Formula; Symmetry; Method; Electronic DOS in a window of about ±0.4 eV centered on the Fermi energy [states/eV per atom]
CdCu₂Yb₅; I4/mcm, #140; HSE06 hybrid DFT; 0.486